First-principles data

Calculations on an In atom (bonded to 5 O; 3.83 Å from the defect) at an O vacancy holding two H (charge 0; as one H on metal and a hydroxyl; the missing O was bonded to 3 In; nearest metals In at 2.0 Å, In at 2.2 Å, In at 2.3 Å, Zn at 3.0 Å and In at 3.2 Å) in glassy InGaZnO₄ with r2SCAN (remark: such values missed their lab check, which had only other elements; a learned potential made the glass; includes a lasting rearrangement of the glass) yield a ¹¹⁵In quadrupolar coupling constant C_Q of 339 MHz and an electric field gradient asymmetry parameter of 0.57.

Calculations on an In atom (bonded to 6 O; 2.42 Å from the defect) at an O vacancy (charge +2; the missing O was bonded to 3 In; nearest metals In at 2.0 Å, In at 2.3 Å, In at 2.4 Å, Ga at 3.1 Å and Ga at 3.4 Å) in a-In–Ga–Zn–O with cation ratio In:Ga:Zn = 3:2:1 with HSE06 on r2SCAN geometries (remark: such values missed their lab check, which had only other elements; a learned potential made the glass) yield a ¹¹⁵In quadrupolar coupling constant C_Q of 106 MHz.

Calculations on an In atom (bonded to 6 O at 2.08 to 2.59 Å) in a-In–Ga–Zn–O with cation ratio In:Ga:Zn = 2:1:3 (pristine, quenched model 6) with LAK on r2SCAN geometries (remark: such values missed their lab check, which had only other elements; a learned potential made the glass; the sign means little, as η is near 1) yield a ¹¹⁵In quadrupolar coupling constant C_Q of 159 MHz.

With LAK on r2SCAN geometries, we obtain for an In atom (bonded to 7 O; 3.64 Å from the defect) at an O vacancy holding one H (charge +1; as H on metal; the missing O was bonded to 3 In and 1 Zn; nearest metals In at 2.1 Å, In at 2.2 Å, In at 2.6 Å, Zn at 3.3 Å and In at 3.4 Å) in a-InZnO (In:Zn = 5:1) (remark: such values missed their lab check, which had only other elements; a learned potential made the glass) a ¹¹⁵In quadrupolar coupling constant C_Q of 187 MHz.